Computed values

outward diffusion of H at the Si-terminated C54-TiSi2(111) surface, axes a < b < c, the most weakly bound atom of an adsorbed layer of 10.3 H atoms/nm² (7 per cell), with the others left on the surface, from its most stable site up to 2.15 Å deep to that on the surface, no tunneling; rev-vdW-DF2 + harmonic transition-state theory (remark: not checked against measurements; the clean surface is partly reconstructed; the shallow and deep sites lie at nearly one depth; the layer reconstructs the surface, and other reconstructions may be lower); log₁₀(k/s⁻¹) at 200 °C: 8.6; log₁₀(k/s⁻¹) at 300 °C: 9.4; log₁₀(k/s⁻¹) at 400 °C: 10.0
monolayer 1T-ZrSe2 (free-standing) containing O2_Se; r²SCAN+rVV10 (remark: the same atoms are lower as another defect; such values missed their lab check); transition level (+2/0) above Ev: -0.69 eV; transition level (+2/0) below Ec: 1.53 eV; ε(+2/0) − E_vac: -6.68 eV; transition level (0/-2) above Ev: 0.46 eV; transition level (0/-2) below Ec: 0.38 eV; ε(0/-2) − E_vac: -5.53 eV
interstitial hydrogen near the interface between amorphous HfO2 and the underlying amorphous In3GaZn2O8, 6.3 Å from interface 1 in a-In3GaZn2O8, bonded to 1 O for q = +1 and to 2 In for q = -1; HSE06 (remark: one site in one model); net spin moment of the cell at charge +1: 0.00 μ_B; distance from the H atom to its nearest bonded neighbor, O, in the +1 charge state: 1.046 Å; Q(H) from IAO analysis, charge state +1: 0.36 e
SiCl4 adsorbed on α-cristobalite SiO2(101) with 4.9 OCH3 per nm², coverage 0.61 per nm², intact; HSE06-D3//r²SCAN+rVV10 (remark: not checked against measurements; distant slab atoms move, so it may depend on the cell's size; at best metastable, as a reacted form is lower in r2SCAN+rVV10); energy of adsorption, negative when adsorption is favorable: -0.43 eV
model ruthenium native oxide, disordered RuO2 on Ru(0001), OH density 3.8 per nm², reaction O-H* + Hf(NMe2)4 → O-Hf(NMe2)3* + HNMe2 (Hf(NMe2)4 = tetrakis(dimethylamido)hafnium) at a full inhibitor layer of acetic acid (bound by AcOH + OH* → C2H3O2* + H2O; 3.8 per nm²), less one molecule per cell,, A = 1.57 nm² per cell; rev-vdW-DF2//r²SCAN+rVV10 (remark: not checked against measurements; from a constrained structure, not a true saddle; its electronic state is in doubt; one patch of a glass that a learned potential made; other bonds change too; the reference layer relaxed to a lower form); ETS − E(separated reactants): -1.85 eV; inhibitor-induced shift in transition-state energy (inhibited minus uninhibited surface, each at its best site): 0.94 eV
WCl6 adsorbed on bare NiAl(110), coverage 1.08 per nm², intact; r²SCAN+rVV10 (remark: partly dissociated, with a bond stretched by over 18%; at best metastable, as a reacted form is lower in r2SCAN+rVV10); shortest bond length between an W atom of the adsorbate and an Ni atom of the surface: 2.46 Å; shortest bond length between an W atom of the adsorbate and an Al atom of the surface: 3.04 Å; shortest bond length between an Cl atom of the adsorbate and an Al atom of the surface: 2.26 Å; shortest bond length between an Cl atom of the adsorbate and an Ni atom of the surface: 2.27 Å; largest W-Cl bond length change upon adsorption: 0.437 Å
NiSi2, (021) surface, fluorite structure, unreconstructed, terrace ending in a whole Si-Ni-Si layer, vicinal to (111), lowest-energy edge termination in PBEsol at midway chemical potentials, whose least coordinated atom is Si with 6 neighbours, with 1 more Si atom per period than the crystal and its terraces would have; RPBE on rescaled PBEsol geometries (remark: not checked against measurements); surface energy σ (chemical potentials midway between the pure elements' limits): 1.2 J/m^2
amorphous multicomponent oxide with In, Ga and Zn cations in a mole ratio of 1:2:1, In atom (neighbours O at 2.12, 2.15, 2.17 and 2.27 Å; nearest metal Zn at 3.16 Å; 1.84 Å from the defect) with the most spin in its sphere at an O vacancy (charge +1; the missing O was bonded to 1 In and 2 Zn; nearest metals Zn at 1.8 Å, In at 1.8 Å, Zn at 1.9 Å, Ga at 3.5 Å and Ga at 3.7 Å); LAK on r²SCAN geometries (remark: not checked against measurements; a learned potential made the glass; the isotropic part lacks core polarization; this form is never the stable one in HSE06); Fermi contact term for ¹¹⁵In: 4219 MHz; ¹¹⁵In hyperfine interaction along the principal axis of weakest coupling: 4137 MHz; intermediate-magnitude principal value of the ¹¹⁵In hyperfine tensor: 4142 MHz; largest-magnitude principal value of the ¹¹⁵In hyperfine tensor: 4378 MHz
organosilicate glass (SiCOH) with 25% of the bridging O atoms replaced by CH2 (Si32C16O48H32 supercell), one Xe atom, static geometry at the minimum-energy site of one simulation cell, centre 3.41 Å from the closest atom of the guest-free glass, closest contact Xe···H = 3.42 Å; r²SCAN+rVV10 (remark: the glass is a bond-switching model); highest harmonic vibrational wavenumber of the guest in the rigid glass: 30 cm^-1; 2nd highest harmonic eigenfrequency of the guest with the glass immobilised: 20 cm^-1; 3rd highest harmonic eigenfrequency of the guest with the glass immobilised: 10 cm^-1
gaseous TaO(NH2)⁻, doublet, anion of: amidooxotantalum; ωB97X-D3(BJ); R_Ta–O: 1.743 Å; R_Ta–N: 2.023 Å; nitrogen–tantalum–oxygen angle: 122 °
wurtzite Al0.75Sc0.25N with oxygen substituted on 12.5% of anion sites and a compensating cation-vacancy concentration of 4.17% of cation sites, fully relaxed Al34Sc12N42O6 supercell, one special quasi-random structure; PBEsol (remark: not checked against measurements); unit-cell dimension a: 3.235 Å; cell parameter c: 4.967 Å
SiH3SiH2SiH2* → SiH2SiH2* + SiH3* on Si-terminated PtSi(011) (lattice parameters b < a < c); harmonic transition-state theory on rev-vdW-DF2 (remark: this method missed its lab check on barriers); log10 of the forward rate coefficient in s⁻¹ at 200 °C: 7.0; log10 of the forward rate coefficient in s⁻¹ at 300 °C: 7.9; log10 of the forward rate coefficient in s⁻¹ at 400 °C: 8.5; 300 °C reverse rate constant per site at unit coverages, log10(k/s⁻¹): -3.5
the gas-phase ion-pair formation e⁻ + SnOBr → SnO⁺ + Br⁻ + e⁻; ωB97M-V//ωB97X-D3(BJ) (remark: not checked against measurements); thermodynamic energy threshold E_thr at 0 K: 7.60 eV
gas-phase dissociation SiMe3(nPr) → SiMe3 + nPr; ωB97M-V//ωB97X-D3(BJ) (remark: not checked against measurements); bond strength (BDE, 0 K): 3.87 eV
AsH3 on the clean Ta-terminated (0001) surface of θ-TaN, coverage 1.12 per nm², reacted: split into AsH (on Ta) and 2 × H (on Ta), 2 As-H bonds opened; rev-vdW-DF2 (remark: the surface is metastable, as it has a lower form); shortest bond length between an As atom of the adsorbate and an Ta atom of the surface: 2.63 Å
RuAl in Pm-3m, Ge on Ru's site at the antiphase boundary on (110), with a shift of 1/2[1-11], after sliding sideways from the ideal structure; r2SCAN (remark: not checked against measurements; the reference site may not be converged); E_seg at the site nearest the fault plane, negative for binding: 0.004 eV